Simulation summary

PET-OMat-S (machine-learned potential) run on CsTiBr₃ (P6₃/mmc, hexagonal), +3% biaxial (0001) strain at constant perpendicular cell length finished: energy relative to the unstrained cell = 4.547 meV/atom, mean in-plane stress, positive in tension = 0.650 GPa
vdW-DF-C09 run on TaRu₃ (Pm-3m, cubic), +1% uniaxial strain parallel to [110] (remark: doubtful: the k-mesh, or the interpolation on it, may be too coarse) finished: energy relative to the unstrained cell = 1.727 meV/atom, uniaxial stress, positive in tension = 3.732 GPa